DFT results

1. amorphous In-Ga-Zn-O (In:Ga:Zn = 2:3:1), Ga atom (bonded to 5 O; 3.85 Å from the defect) at an O vacancy holding one H (charge -1; as H on metal; the missing O was bonded to 1 In, 1 Ga and 1 Zn; nearest metals In at 1.8 Å, Zn at 2.1 Å, Ga at 2.3 Å, In at 3.2 Å and In at 3.3 Å): LAK on r2SCAN geometries (remark: such values missed their lab check; a learned potential made the glass; it may ionize in a larger cell; metals trap two of the electrons, and in HSE06 such forms are almost never as stable as charge +1; includes a lasting rearrangement of the glass) ⁷¹Ga quadrupole coupling C_Q (eQV_zz/h) -12.4 MHz
2. the reaction HCl* → Cl* + H* on Al-terminated Al3Ti(110) precovered with 11.4 Cl per nm², 1.4 nm² cell: harmonic transition-state theory on RPBE//rev-vdW-DF2 (remark: the surface itself rearranges; the layer rearranges into a lower form than its reference; an adsorbed state may be short-lived; the layer has a lower arrangement that the search missed; counts from the reactant's rearranged layer; the top may be too high, as its layer is in a higher form than the reactant's; may include a further rebuilding of the surface) log₁₀ of the forward rate constant kf (s⁻¹) at 200 °C 1.1, log₁₀ of the forward rate constant kf (s⁻¹) at 300 °C 2.8, log₁₀ of the forward rate constant kf (s⁻¹) at 400 °C 4.1, base-10 logarithm of the per-site reverse rate constant in s⁻¹ at 300 °C and unit coverages 3.3
3. NbSi2 (niobium disilicide) in #180, W impurity, rich limits from the elemental reference phases or the onset of spontaneous vacancy formation, neglecting secondary compound phases: r²SCAN (remark: this method missed its lab check) Nb-rich equilibrium activation enthalpy of diffusion via V_Nb, with its most stable site as the zero of energy 9.22 eV, equilibrium activation energy Q for diffusion via Nb vacancies in the Si-rich limit, measured from its lowest-energy site 7.62 eV
4. Si3Ge (P-4m2) with Sb on 0.521% of the Si sites (1.9×10²⁰ cm⁻³), ordered alloy, periodic array of neutral dopants, site beside 2 Si and 2 Ge, at the undoped r2SCAN lattice, site symmetry mm2, no spin-orbit coupling: r²SCAN (remark: not checked against measurements; another form is close in energy, and other methods may prefer it) host-core-aligned shift of the valence band maximum (VBM) with doping -0.009 eV, remaining spectral weight at the top of the valence band 99 %, Sb character of the VBM 0.5 %, doping-induced conduction band edge shift (aligned at the host cores) -0.022 eV, spectral weight retained by the conduction band edge 100 %, projection of the CBM state onto Sb 1.1 %
5. the reaction TiCpCl3(g) + 7/2 SiH3N(CH3)2(g) → TiSi2(s) + CpH(g) + 7/2 CH3NCH2(g) + 3/2 SiCl2(g) + 13/2 H2(g): RPBE//rev-vdW-DF2 (remark: this method missed its lab check, putting depositions too far uphill) ΔE_elec of reaction 6.87 eV, ΔG_rxn (200 °C, each gas at 1 bar) 1.11 eV, ΔG_rxn (300 °C, each gas at 1 bar) 0.09 eV, ΔG_rxn (400 °C, each gas at 1 bar) -0.94 eV
6. amorphous In-Ga-Zn-O (In:Ga:Zn = 3:2:1), O atom (bonded to 1 In and 2 Ga at 1.82 to 2.11 Å), quenched, defect-free, sample ID 4: HSE06 on r2SCAN geometries (remark: such values missed their lab check; a learned potential made the glass) nuclear quadrupole coupling constant C_Q of ¹⁷O 3.84 MHz
7. monoclinic gallia, vacancy–S defect pair (v_{Ga}–S_{O}), Ga site with 4 O neighbours at a mean 1.84 Å and O site with 3 Ga neighbours at a mean 1.91 Å, magnetic moment 1 μ_B at q = -2 and 0 μ_B at q = -3: HISS + one-dimensional multiphonon theory with HSE06 coupling (remark: one charge is never the lowest (negative U); such values missed their lab check badly, and real capture can be far faster) direct multiphonon electron capture cross-section at 300 K, charge state -2 2.1e-20 cm²
8. clean (111) surface of Pd, reaction H2 → H* + H* (dissociative adsorption), slab model with a 1.05 nm² lateral cell: r2SCAN+rVV10 (remark: r2SCAN+rVV10's magnetism here may be an artefact) ZPE shift of the forward reaction barrier, from the adsorbed state -0.06 eV, zero-point energy correction to the transition-state energy relative to the separated reactants 0.02 eV, ΔZPE_ads before reaction 0.08 eV, zero-point correction to ΔE_rxn, from the separated reactants to the product 0.06 eV
9. amorphous indium-zinc oxide (1:3 In:Zn), Zn atom (bonded to 4 O; 3.79 Å from the defect) at an O vacancy holding one H (charge +1; as H on metal; the missing O was bonded to 1 In and 3 Zn; nearest metals Zn at 2.0 Å, Zn at 2.1 Å, In at 2.4 Å, Zn at 2.8 Å and Zn at 3.4 Å): LAK on r2SCAN geometries (remark: such values missed their lab check; a learned potential made the glass) ⁶⁷Zn NMR quadrupolar coupling parameter C_Q 23.8 MHz
10. regular silicon–oxygen bond near the interface of monoclinic HfO2(001) on amorphous SiO2, 0.6 Å into the amorphous SiO2 from interface 1, total charge 0, reaction: Si-O + HF → Si-F + H-O: RPBE (remark: one path at one site in one model; the bonds that change differ from those named; an end point may not be fully relaxed; not checked against measurements) forward barrier height 1.82 eV
11. reaction HCl* → Cl* + H* on Al-terminated γ-TiAl(110) precovered with 11.0 Cl per nm², slab area 1.37 × 10⁻¹⁴ cm² per cell: rev-vdW-DF2 (remark: the layer has a lower arrangement that the search missed; the surface itself rearranges; counts from the reactant's rearranged layer; the top may be too high, as its layer is in a higher form than the reactant's; may include a further rebuilding of the surface; the layer is metastable) breaking Cl-H bond distance at the TS 1.47 angstrom, magnitude of the TS imaginary frequency with the slab atoms held fixed 557 cm-1, net Bader charge on the adsorbate in the activated complex -0.34 e, change in forward activation energy on including zero-point energy -0.07 eV
12. (111) face of bare rhodium, ordered monolayer of C6H6O (R-OH → RO* + ½ H2, R = phenyl), areal density 4.02 nm⁻², 2-molecule supercell: BEEF-vdW on rev-vdW-DF2 geometries (remark: not checked against measurements) surface work function prior to functionalisation 5.36 eV